hybrid DFT (HSE06) gives a substitutional Ag dopant (Ag(C)) in diamond (C) (charge -1, spin 1, about C3v symmetry, nucleus: C with 4 C at 1.50 to 1.57 Å, 2.56 Å from the atom with the most spin, mean of 6 alike) a ¹³C hyperfine tensor eigenvalue with the smallest absolute value of -6.44 MHz, an intermediate-magnitude principal value of the ¹³C hyperfine tensor of -7.62 MHz, a ¹³C hyperfine principal value Azz (largest in magnitude) of -8.65 MHz and a core spin-polarisation contribution to the ¹³C Fermi contact term of 0.82 MHz. hybrid DFT (HSE06) gives an Al–Mg defect pair (Al(Si)–Mg(Si)) in 4H-SiC (4H polytype, charge -1, spin 1, on the hexagonal site of Si and the quasi-cubic site of Si, about Cs symmetry, nucleus: C with 3 Si at 1.82 to 1.84 Å and 1 Mg at 2.08 Å, 3.4 Å from the atom with the most spin, mean of 2 alike) a ¹³C hyperfine tensor eigenvalue with the smallest absolute value of 0.98 MHz, an intermediate-magnitude principal value of the ¹³C hyperfine tensor of 2.21 MHz, a ¹³C hyperfine principal value Azz (largest in magnitude) of 17.5 MHz and a core spin-polarisation contribution to the ¹³C Fermi contact term of -6.56 MHz.